DFT results

* monoclinic AsCaZn [C2/m]: TM conduction-band effective mass 0.39 mₑ
* monoclinic N2S3Cl2 (thiodithiazyl dichloride) [P2_1], freestanding sheet, 2 monolayers: r2SCAN+D4 conduction-band effective mass 0.96 mₑ
* triclinic Ba2BiOPZn2 [P1]: DFT (r2SCAN) conduction-band effective mass 0.25 mₑ
* orthorhombic ordered In0.25Al0.125Ga0.625Sb0.25As0.75 [Fmm2]: mBEEF conduction-band effective mass 0.03 mₑ
* monoclinic PtS6SnZr [Cm], freestanding sheet, layer number N = 1: optB88-vdW conduction-band effective mass 0.95 mₑ
* PtTeCl2 [P-1]: vdW-DF2 conduction-band effective mass 0.60 mₑ
* BaAl2Ti2O8 [P-3]: DFT (r2SCAN) (remark: doubtful) conduction-band effective mass 5.76 mₑ
* trigonal Cl2HfO6P2 [P-3m1]: SCAN+rVV10 (remark: doubtful) conduction-band effective mass 1.10 mₑ
* tetragonal InNb2Rh2Sb [I-42d]: WC (remark: doubtful: the gap is so narrow that the bands may be inverted) conduction-band effective mass 0.18 mₑ
* In3AlGaP5 [C2221]: DFT (PBEsol) (remark: doubtful: it relaxed to a cell whose proportions differ from the given one's by over 8%) conduction-band effective mass 0.09 mₑ
* cubic CsN4NbRbV [F-43m]: DFT (r2SCAN) conduction-band effective mass 0.34 mₑ
* monoclinic GaO5SrTa [C2/c]: mBJ conduction-band effective mass 1.01 mₑ
* orthorhombic ordered Ba0.5Sr0.5Al2S4 [C222]: DFT (r2SCAN) conduction-band effective mass 0.71 mₑ
* Pb4AsI5 [C2/m]: DFT (PBEsol) conduction-band effective mass 0.17 mₑ
* NaLiReI6 [P312]: BEEF-vdW (remark: not the ground state; doubtful) conduction-band effective mass 1.00 mₑ
* tetragonal FrH2Na [P4/nmm]: MS-PBEl conduction-band effective mass 0.45 mₑ
* orthorhombic In2MoO8Te [Cmmm]: hybrid DFT (HSE06) conduction-band effective mass 0.63 mₑ
* monoclinic GeTe6Ti [C2/m]: rVV10 (remark: doubtful: the gap is so narrow that the bands may be inverted) conduction-band effective mass 0.13 mₑ
* monoclinic ordered Mg0.625Cd0.125Hg0.25Se [Cm]: DFT (r2SCAN) conduction-band effective mass 0.13 mₑ
* rhombohedral S4Se2Sn3 [R3], freestanding sheet, layer number N = 1: MS-PBEl conduction-band effective mass 0.36 mₑ
* Cs2Br2ClF3 [P3m1]: DFT (PBEsol) conduction-band effective mass 1.10 mₑ
* monoclinic ordered AlSiTe0.25Se0.75 [Pm]: r2SCAN+rVV10 (remark: doubtful) conduction-band effective mass 0.71 mₑ
* orthorhombic ordered BeIn2Si0.5Ge0.5N4 [Amm2]: EV93 conduction-band effective mass 0.19 mₑ
* monoclinic ordered AlP0.8As0.2 [Cm]: DFT (PBEsol) (remark: doubtful) conduction-band effective mass 0.31 mₑ
* InGa2AlSe6 [C2/c]: DFT (PBEsol) conduction-band effective mass 0.09 mₑ
* monoclinic ordered Mg0.25Zn0.75Se0.25Te0.75 [Cm]: r2SCAN+D3(BJ) conduction-band effective mass 0.17 mₑ
* tetragonal Br2Cl4K2Zr [I4/m]: DFT (PBEsol) (remark: doubtful) conduction-band effective mass 1.96 mₑ
* B2NP [Pmn21]: DFT (PBEsol) (remark: doubtful: the gap is so narrow that the bands may be inverted) conduction-band effective mass 0.68 mₑ
* 1T-hafnium disulphide, freestanding sheet, 3 monolayers: rev-vdW-DF2 conduction-band effective mass 0.44 mₑ
* tetragonal ordered Mg0.5Zn0.5SiP2 [I-4]: hybrid DFT (HSE06) conduction-band effective mass 0.33 mₑ
* triclinic NbOBr2 (niobium oxide dibromide) [P-1]: r2SCAN+D3(BJ) conduction-band effective mass 0.84 mₑ
* monoclinic ordered ZrS1.75Se0.25 [Cm]: rVV10 (remark: doubtful) conduction-band effective mass 0.64 mₑ